Calculated properties

cubic NbRbO$_3$ (space group Pm$\bar{3}$m); r2SCAN (remark: doubtful); hole mass (harmonic mean over directions): 1.481 m_e
GaSbSe$_3$, two-dimensional structure; PBE; hole mass (harmonic mean over directions): 0.413 m_e